DFT results

Crystal & Case & Functional & Remark & Result \\
\hline
nitrided SiO2 on the polar faces of 4H-SiC & Si atom (bonded to 3 O at 1.60 to 1.62 Å and 1 N at 1.86 Å; 2.4 Å from the defect's centre; 2.6 Å into the amorphous SiO2 from the interface at the Si face (0001) of 4H-SiC) at interstitial H (charge +1; 1.4 Å into the amorphous SiO2 from the interface at the Si face (0001) of 4H-SiC) in a stack & PBEsol ΔSCF on HSE06 geometries & atoms' shifts narrowly missed their lab check; one small model of the interface; the frozen core made Si's shifts 12% too large in test molecules; includes this model's interface dipole & Si 2p binding energy shift with respect to the average in the interior of defect-free 4H-SiC 3.09 eV; initial-state term of the Si 2p XPS chemical shift, measured from the mean peak position within the 4H-SiC of the defect-free model 2.07 eV; screening term in ΔE$_{B}$(Si 2p), with the mean line inside the defect-free 4H-SiC taken as zero 1.02 eV \\
SiO2 on Si(001) under 1.5% biaxial compression & Si atom (bonded to 3 Si at 2.34 to 2.40 Å; 3.5 Å from the defect's centre; 7.6 Å into the Si from the interface) at a Si vacancy (charge -1; spin moment 1 μB; 7.7 Å into the Si from the interface) in a stack & r2SCAN ΔSCF on HSE06 geometries & atoms' shifts narrowly missed their lab check; one small model of the interface; the mean of any spin-split line; the frozen core made Si's shifts 12% too large in test molecules; not converged with the cell's size & Si 2p BE shift vs. the same atom without the defect -0.75 eV \\